Calculated properties

Calculations on a surface O atom (bonded to C and Si, and to Al of the adsorbate; 0.9 Å below the adsorbate-free surface's top heavy atom) beside reacted AlCl3 (split into AlCl2 (on O) and CH3Cl (with CH3 from the slab, with no bond to the surface)) on α-cristobalite SiO2(101) slab carrying 4.9 OCH3 per nm² of surface (0.61 nm⁻² coverage) with r2SCAN+rVV10 (remark: other products may be lower) yield a bond length d(O-C) of 1.47 Å, a bond length d(O-Si) of 1.69 Å and a distance from surface O to the bonded Al atom of the adsorbate of 1.95 Å. With HSE06 on r2SCAN geometries, we obtain for a PKA on the O sublattice of InGaZnO4 (IGZO) (layered, Ga/Zn-ordered structure, axes b < a < c, bonded to 2 Ga and 2 Zn, 182-atom cell at 0 K, kicked about 3° off the line of one of its bonds, towards that neighbour, 3° from pointing at a bonded neighbour, 82° from the c axis, on a line that passes 0.1 Å from the Ga atom 1.9 Å ahead, one trajectory after a recoil of 35.7 eV) (remark: not checked against measurements; may be off, as a trajectory didn't conserve energy well) an excess potential energy ΔE_pot over the pristine lattice at the trajectory's highest-energy snapshot of 29.31 eV. With PBEsol on HSE06 geometries, we obtain for Tc on Hf's site in monoclinic HfO2 (P21/c) (charge 0, spin 3/2, about C1 symmetry, nucleus: O with 1 Tc at 2.02 Å and 2 Hf at 2.10 to 2.16 Å, 2.02 Å from the atom with the most spin) an isotropic hyperfine parameter a for ¹⁷O of 0.92 MHz, an A_dip(¹⁷O) (A∥ = A_iso + 2A_dip) of 2.82 MHz, a ¹⁷O quadrupolar coupling constant CQ of -3.41 MHz and a net unpaired spin inside the atomic Voronoi polyhedron of 0.110 electrons. Calculations on a N_O-Li_Mg pair in MgO (magnesium oxide) (charge +3, spin 1/2, about Cs symmetry, nucleus: Mg with 6 O at 2.03 to 2.38 Å, 3.3 Å from the atom with the most spin, mean of 2 alike) with r2SCAN on HSE06 geometries yield a CQ(²⁵Mg) of 7.64 MHz and a net unpaired spin inside the atomic Voronoi polyhedron of 0.003 electrons. Calculations on a V_O-V_O pair in HfZrO4 (HZO) (No. 7) (two O sites: 2 Hf + 2 Zr at d̄ = 2.19 Å, and 2 Hf + 2 Zr at d̄ = 2.19 Å, M = 1 μB (q = +1), 0 μB (q = 0), metastable at q = +1) with r²SCAN yield a configuration coordinate displacement ΔQ for the +1/0 transition of 2.66 amu^½ Å and a maximum atomic displacement between charge states +1 and 0 of 0.14 Å. With HSE06, we obtain for Pd on Cd's site in zinc-blende CdTe (F-43m) (net spin 2 μB at charge 0 and 1 μB at charge -1) a configuration coordinate displacement ΔQ for the 0/-1 transition of 4.97 amu^½ Å and a maximum atomic displacement between charge states 0 and -1 of 0.15 Å. Calculations on C substituting for Si at the coincidence interface of tetragonal MoSi2(110) with N-terminated TiN(111) (most stable site, one solute atom per 0.71 nm², matched at 4:9 surface cells, rotated by 0.1°, TiN strained by 0.9% and 0.6%) with r²SCAN (remark: an idealized interface, with no sites tried inside the TiN) yield a shortest C-N distance from the solute of 1.24 Å, a Q_Bader(C solute) of 0.49 e and a Voronoi volume VV of solute C of 13.4 Å³. Calculations on H2 on unpassivated hexagonal La2O3(0001) (adsorbed without dissociation, 0.83/nm²) with r2SCAN+rVV10 yield a min. d(H–La), adsorbate H to surface La of 2.85 Å and a largest change in d(H–H) from the free to the adsorbed molecule of 0.007 Å. With r2SCAN on HSE06 geometries, we obtain for F on O's site next to Hf on Al's site in alpha-Al2O3 (R-3c) (charge +1, spin 1/2, about C1 symmetry, nucleus: Hf with 5 O at 1.99 to 2.12 Å and 1 F at 2.10 Å, part of the defect and with the most spin) (remark: hardly checked against measurements for such a metal; the orbital term is left out, and may be large; the isotropic part lacks core polarization) an isotropic component of the ¹⁷⁷Hf hyperfine tensor of 21.6 MHz and a ¹⁷⁷Hf anisotropic hyperfine parameter b (A∥ = a + 2b) of -12.9 MHz. With DLPNO-CCSD(T)/CBS//B3LYP-D4 plus ωB97M-V/SMD solvation with no outer waters and a literature proton hydration energy, we obtain for the aqueous-phase deprotonation reaction [Pt(C3H4N2)(H2O)3]²⁺ → [Pt(C3H4N2)(OH)(H2O)2]⁺ + H⁺ (ligand, in any protonation state: imidazole) (remark: the same calculation in ωB97M-V/SMD missed its lab check; the method's mean absolute error on like measurements is 4.4 log units) a −log Ka at 25 °C of -1.2. With r²SCAN, we obtain for TiO2 (I41/amd) (anatase structure, in shear on (001) along [010], other stresses relaxed) (remark: past the first instability in r2SCAN) a change in volume when sheared to 21% strain of -1.5 %, a change in volume when sheared to 24.5% strain of -1.9 %, a change in volume when sheared to 26.2% strain of -2.0 % and a change in volume when sheared to 28% strain of -1.9 %. Calculations on the band of the antisymmetric C-H stretch of CH3 bonded to N (the higher in wavenumber of 2 such; 3 modes per cell) at the reacting site after the step O-H* + Hf(NMe2)4 → O-Hf(NMe2)3* + HNMe2 on β-Si3N4(0001) covered with OH (6.0 nm⁻²) and NH (6.0 nm⁻²) (slab model with a cell area of 1.5 nm²) with PBEsol (remark: not checked against measurements; the product may have lower forms) yield an IR intensity per cell with the field normal to the surface of 0.7 km/mol. Calculations on Fe (Im-3m) (in shear on (112) along [11-1], other stresses relaxed) with RPBE (remark: not checked against measurements; functionals differ widely for this metal; in PBEsol an instability sets in before the peak) yield a shear strain (engineering) at peak stress of 35 %. With HSE06, we obtain for O on C's site with added H near the interface of nitrided SiO2 on the polar faces of 4H-SiC (depth 6.8 Å into 4H-SiC measured from interface 1, the (0001) Si face of 4H-SiC facing nitrided SiO2) (remark: one site in one model; the passivant doesn't stay bonded at the defect) a total spin moment in charge state +1 of 0.00 μ_B. With rev-vdW-DF2, we obtain for the reaction Cu(hfac)(vtms)(g) + 8/3 NH3(g) → Cu(s) + vtms(g) + 3/2 C2H2(g) + 2 CO(g) + 4/3 N2(g) + 6 HF(g) (hfac: hexafluoroacetylacetonate, vtms: vinyltrimethylsilane, SiC5H12) (remark: this method missed its lab check, putting depositions too far uphill) a reaction energy from total electronic energies of 4.73 eV, a reaction Gibbs energy at 200 °C with all gaseous species at partial pressures of 1 bar of -2.03 eV, a reaction Gibbs energy at 300 °C with all gaseous species at partial pressures of 1 bar of -3.30 eV and a reaction Gibbs energy at 400 °C with all gaseous species at partial pressures of 1 bar of -4.57 eV. With r²SCAN, we obtain for Ce_Al in cubic InAl3P4 (No. 215) (chemically ordered alloy) a Bader charge of the Ce atom in charge state +1 of 1.74 e and a Bader charge of the Ce atom in charge state 0 of 1.68 e. Calculations on an In atom (bonded to 5 O; to 6 O without the defect; 3.99 Å from the defect) at an O vacancy (charge +2; the missing O was bonded to 4 In; nearest metals In at 2.3 Å, In at 2.5 Å, In at 2.5 Å, In at 3.1 Å and In at 3.6 Å) in non-crystalline In–Ga–Zn oxide with [In]:[Ga]:[Zn] = 10:1:1 with r²SCAN (remark: not checked against measurements; a learned potential made the glass; without the cell's charged background, about 0.2 eV higher per unit of positive charge; with the core hole its sign may differ) yield a ΔEB(In 1s, initial state) with respect to the pristine-film In average of 0.11 eV and an In 1s binding energy shift without final-state effects, relative to the same atom in the absence of the defect of 0.09 eV. Calculations on CoCp2 adsorbed on Si(100)-(2×1), with one F on each dimer atom (coverage 0.85 per nm², intact) with rev-vdW-DF2//r2SCAN+rVV10 (remark: not checked against measurements; the gap nearly closes, so it's sensitive to the cell and method) yield an E_slab+ads − E_slab − E_ads,free of -1.19 eV. With BEEF-vdW on rev-vdW-DF2 geometries, we obtain for an ordered monolayer of the carboxylic acid C7H5F9O2 (R-COOH → RCOO* + ½ H2, R = 1H,1H,2H,2H-perfluorohexyl) on Ta(110) (clean surface) (coverage 3.26 molecules nm⁻², 1 per surface cell) (remark: not checked against measurements) a work function of the surface without the monolayer of 5.00 eV. With RPBE + harmonic transition-state theory on rescaled rev-vdW-DF2 geometries and vibrations, we obtain for outward diffusion of S at the Pd(111) surface (1.7 S atoms/nm², from its most stable site 2.15 to 4.3 Å deep to that up to 2.15 Å deep) (remark: not checked against measurements; the saddle leads to a state with a displaced host atom) a decadic logarithm of the 200 °C rate coefficient in s⁻¹ of 6.6, a decadic logarithm of the 300 °C rate coefficient in s⁻¹ of 7.8 and a decadic logarithm of the 400 °C rate coefficient in s⁻¹ of 8.6. With optB88-vdW//rev-vdW-DF2, we obtain for the reaction AlH3(N(CH3)3)* → AlH3* + N(CH3)3* on Ir(111) precovered with 1.9 hfac per nm² (1.61 nm² cell, hfac: hexafluoroacetylacetonate) (remark: the same calculation in rev-vdW-DF2 missed its lab check on clean surfaces' barriers; it may split as it lands; the barrier may be too high, as the path starts above the reactants' lowest state; only an estimate, as no saddle converged; further bonds break past the saddle) a reaction barrier measured from the adsorbed reactant of 2.32 eV. Calculations on gaseous Zr(allyl)Cl3 (name: (allyl)trichlorozirconium) with G0W0@ωB97X-D3(BJ)//ωB97X-D3(BJ) (remark: not checked against measurements) yield a binding energy of occupied level 1 counted down from the HOMO, degenerate levels counted once of 9.2 eV, a binding energy of occupied level 2 counted down from the HOMO, degenerate levels counted once of 11.3 eV, a binding energy of occupied level 3 counted down from the HOMO, degenerate levels counted once of 11.7 eV, a binding energy of occupied level 4 counted down from the HOMO, degenerate levels counted once of 12.2 eV, a binding energy of occupied level 5 counted down from the HOMO, degenerate levels counted once of 12.4 eV and a binding energy of occupied level 6 counted down from the HOMO, degenerate levels counted once of 12.8 eV. With r²SCAN, we obtain for Nb on Zr's site next to Si on Zr's site in monoclinic ZrO2 (P21/c) (charge +1, C1 symmetry, local vibrational mode: the 2nd highest of 2, mainly a stretch of O-Si) a fraction of the mode's kinetic energy on one O atom 1.65 Å from the defect Si atom of 0.62, a fraction of the mode's kinetic energy localized on the defect's Si atom of 0.26 and a fraction of the mode's kinetic energy on one O atom 1.71 Å from the defect Si atom of 0.04. Calculations on an In atom (bonded to 6 O; 3.85 Å from the defect) (the lower in shift of 2 such) at an O vacancy holding two H (charge 0; as two H on metals; the missing O was bonded to 3 In; nearest metals In at 1.9 Å, In at 2.1 Å, In at 2.3 Å, In at 3.1 Å and Ga at 3.4 Å) in non-crystalline In–Ga–Zn oxide with [In]:[Ga]:[Zn] = 2:1:1 with r²SCAN (remark: not checked against measurements; a learned potential made the glass; with the core hole its sign may differ) yield a ΔEB(In 1s, initial state) with respect to the pristine-film In average of -0.39 eV and an In 1s binding energy shift without final-state effects, relative to the same atom in the absence of the defect of -0.02 eV. With r²SCAN, we obtain for a Zn atom (neighbours O at 1.86, 1.88 and 1.94 Å; nearest metal In at 2.97 Å; 4.1 Å from the defect) at an O vacancy holding one H (charge 0; as H on metal; the missing O was bonded to 1 In, 1 Ga and 1 Zn; nearest metals Ga at 2.0 Å, In at 2.1 Å, Zn at 2.5 Å, Zn at 3.3 Å and Zn at 3.7 Å) in non-crystalline In–Ga–Zn oxide with [In]:[Ga]:[Zn] = 5:1:6 (remark: not checked against measurements; a learned potential made the glass; it may ionize in a larger cell; the isotropic part lacks core polarization; this form is never the stable one in HSE06) an isotropic ⁶⁷Zn hyperfine coupling constant of 13.4 MHz, a smallest-magnitude principal component of the zinc-67 hyperfine interaction of 7.4 MHz, an intermediate-magnitude principal value of the ⁶⁷Zn hyperfine tensor of 9.4 MHz and a largest-magnitude principal value of the ⁶⁷Zn hyperfine tensor of 23.3 MHz. With r²SCAN, we obtain for an O atom (bonded to 2 Ga and 1 Zn; 3.66 Å from the defect) at an O vacancy holding one H (charge -1; as H on metal; the missing O was bonded to 2 Ga and 1 Zn; nearest metals Ga at 1.4 Å, Ga at 1.8 Å, Zn at 2.8 Å, Ga at 3.2 Å and Ga at 3.3 Å) in amorphous Ga-Zn oxide (Ga:Zn = 5:1) (remark: such values missed their lab check; a learned potential made the glass; metals trap two of the electrons) a ¹⁷O quadrupolar coupling constant C_Q of 6.18 MHz and an asymmetry parameter of the nuclear quadrupole interaction of 0.35. With rev-vdW-DF2 on r2SCAN+rVV10 geometries, we obtain for the reaction Si-H + HBr → Si-Br + H2 of one molecule with one Si-H bond in non-crystalline SiCN hydrogenated to 21 at.% H (cell formula Si46N32C26H28) (one 1.49 Å Si–H bond chosen for a low-energy product, attacked Si bonded to 1 H + 2 N + 1 C, leaving H bonded to 1 Si) (remark: barely checked against measurements; the glass is a bond-switching model; this glass's gap and easiest reactions may be those of defects; probably about 0.2 eV too low, to judge by coupled cluster on molecules) a TS energy (relative to the isolated molecule and bare glass) of 1.08 eV and an activation energy relative to the molecule's lowest-energy state next to the bond of 1.13 eV. With r2SCAN+rVV10 on rescaled r2SCAN geometries, we obtain for the V_Ni–I complex in cubic Ni3Si (trinickel silicide) (No. 221) (I coordination: 11 Ni + 1 Si, one Si shifted from Si site to Ni site, includes vacancy creation, I source: HI (H2 evolved), reference for removed Ni: pure element) (remark: not checked against measurements) a dissolution energy neglecting zero-point vibrations of 4.93 eV and a ZPE-corrected solution energy (ZPE from r2SCAN) of 4.95 eV. With r2SCAN on r2SCAN+rVV10 geometries, we obtain for a C atom (in C12H10Co2O6; bonded to O and Co; one of 3 alike) of reacted dicobalt hexacarbonyl tert-butylacetylene (rearranged) on clean AlN(10-10) (0.59 nm⁻² coverage) (remark: other products may be lower; less sure, as electrons probably drifted into a level that the hole pulls down) a QTAIM charge of C in the presence of the core hole, including the hole's charge of 0.46 e and a core-hole-induced increase in the adsorbate's Bader electron count (overestimates CT) of 0.36. Calculations on N_Se in tetragonal MgZnSe2 (No. 115) (chemically ordered alloy, growth conditions giving the lowest formation energy, Δμ(N) = -1.03 eV, Δμ(Se) = -1.66 eV with respect to elemental N and Se) with r2SCAN+rVV10 with HSE06 band edges (remark: not checked against measurements) yield a ΔEf(q = +3) with the Fermi energy at the VBM of 2.96 eV, a ΔEf(q = +2) with the Fermi energy at the VBM of 2.79 eV, a ΔEf(q = +1) with the Fermi energy at the VBM of 2.73 eV, a ΔEf(q = -1) with the Fermi energy at the VBM of 3.24 eV and a formation energy with the Fermi level at midgap of 1.77 eV. With r²SCAN, we obtain for an added Ag atom in a-HfO2 (charge state q = +1, lowest-energy site per supercell, averaged over supercells) (remark: a learned potential made the glass) an atoms-in-molecules (AIM) charge on Ag of 0.62 e and a total spin magnetic moment of 0.0 μ_B. Calculations on an α-In2Se3-type monolayer of GaInTe3 (Te-Ga-Te-In-Te from the bottom) (the polar form is the one with its fourfold metal below, in the reversed form with its fourfold metal above, on the polar form's lattice) with HSE06 on r2SCAN+rVV10 geometries (remark: not checked against measurements; the reversed form is unstable) yield a VBM with respect to the top-side vacuum level (at 0.33 of the way from Γ to M) of -4.964 eV and an E_CBM(M) − E_vac (top side) of -4.117 eV.